First-principles data

Q: What does r2SCAN+rVV10 give for ZrSSe/SnSe2 heterobilayer (top/bottom) in AbC/AcB stacking, upper layer S-Zr-Se bottom to top (site letters run upward, cations lowercase and anions uppercase, layers constrained to equal in-plane lattice constants) (remark: not checked against measurements)?
A: The vertical distance between the nearest atomic planes of adjacent layers is 3.156 Å, the change in electrostatic potential from the bottom vacuum to the top vacuum is -104.9 mV, the interlayer shear mode frequency in the rigid-layer approximation is 12.6 cm-1, the rigid-layer breathing mode frequency is 29.4 cm-1 and the interlayer charge transfer (electrons moved from the lower to the upper layer) is 0.29 ×10¹² cm⁻².

Q: What does rev-vdW-DF2 on r2SCAN+rVV10 geometries give for the reaction S-S + CH3OH → S-OCH3 + H-S of one molecule with one S-S bond in amorphous-phase GeS2 (at one 2.06 Å bond picked as typical, with the attacked S bonded to 1 S and 1 Ge, and the leaving S to 2 S at an angle of 107° to the bond) (remark: the same calculation in r2SCAN+rVV10 missed its lab check on reaction energies; a learned potential made the glass)?
A: The ΔE_rxn (vs. free molecule + empty glass, negative = favourable) is 0.63 eV.

Q: What does hybrid DFT (HSE06) give for an Y–Zr defect pair (Y_Hf–Zr_Hf) in m-HfO2 (charge +1, spin 1, about C1 symmetry, nucleus: O with 2 Hf at 2.10 to 2.12 Å, 1 Y at 2.25 Å and 1 O at 2.27 Å, 2.65 Å from the atom with the most spin)?
A: The ¹⁷O HFC principal value Aii (lowest in magnitude) is 6.27 MHz, the intermediate-magnitude principal value of the ¹⁷O hyperfine tensor is 7.47 MHz, the largest-magnitude principal value of the ¹⁷O hyperfine tensor is -109 MHz and the core spin-polarisation contribution to A_iso(¹⁷O) is 33.0 MHz.

Task: estimate the r2SCAN ΔSCF on r2SCAN+rVV10 geometries result for a Si atom (in C3H9Si; bonded to 3 C, and to F of the surface) of reacted SiMe3Cl (split into C3H9FSi (with F from the slab, with no bond to the surface) and Cl (on Ga)) on GaN(10-10), with one F on each top Ga and one H on each top N (at a coverage of 1.01/nm²) (remark: not checked against measurements; other products may be lower).
Answer: Si 2p3/2 BE shift referenced to Si attached to 3 C and one Cl in chlorotrimethylsilane vapor 0.09 eV, initial-state effect on the Si 2p3/2 CLBE shift, referenced to Si bonded to 3 C and Cl in SiMe3Cl vapor 0.76 eV and final-state contribution to the Si 2p3/2 core-level shift vs. Si bonded to 3 C and Cl in gas-phase SiMe3Cl -0.67 eV